First-principles data

The (100) surface of CaNiSb2 [P4/nmm] (6.5 Å film) was studied in DFT (LDA) (remark: doubtful: it includes the strain energy of another functional's geometry), where its surface formation energy equals 0.9 J m⁻².